Simulation summary

Within LDA (VWN), ScRhCuSi (space group F-43m, cubic) is found to have a theoretical band gap of 0.00 eV. delafossite CuInO2 (space group R-3m, rhombohedral) (uniaxially strained by -1.5% along [11-20]) was studied in HSE, where its theoretical band gap equals 1.71 eV.